Simulation summary

When 1L-Bi<sub>2</sub>Te<sub>2</sub>Se/1L-HfSSe is calculated with HSE06 with r2SCAN's spin-orbit shift, the theoretical lower sheet's gap is 1.41 eV. We ran HSE06 with r2SCAN's spin-orbit shift on 1L-YOI/1L-SnS and found that its theoretical lower sheet's gap is 2.13 eV and its theoretical upper sheet's gap is 4.44 eV. When 1L-HfSSe/1L-MoTeS is calculated with HSE06 with r2SCAN's spin-orbit shift, the theoretical lower sheet's gap is 1.49 eV and the theoretical upper sheet's gap is 1.41 eV. We ran HSE06 with r2SCAN's spin-orbit shift on 1L-Mo<sub>0.25</sub>W<sub>0.75</sub>Te<sub>2</sub>/1L-MoSTe and found that its theoretical lower sheet's gap is 1.49 eV and its theoretical upper sheet's gap is 1.22 eV. When 1L-PtSeTe/1L-PtTeS is calculated with HSE06 with r2SCAN's spin-orbit shift (remark: unreliable, as it has next to no gap), the theoretical lower sheet's gap is 1.23 eV and the theoretical upper sheet's gap is 1.13 eV. We ran HSE06 with r2SCAN's spin-orbit shift on 1L-WS<sub>2</sub>/1L-SnS<sub>2</sub> and found that its theoretical lower sheet's gap is 2.46 eV and its theoretical upper sheet's gap is 2.04 eV. When 1L-MoSeS/1L-MoS<sub>2</sub> is calculated with HSE06 with r2SCAN's spin-orbit shift, the theoretical lower sheet's gap is 2.07 eV and the theoretical upper sheet's gap is 1.94 eV. When 1L-ZrNI/1L-GaS is calculated with HSE06 with r2SCAN's spin-orbit shift, the theoretical lower sheet's gap is 3.30 eV and the theoretical upper sheet's gap is 1.17 eV.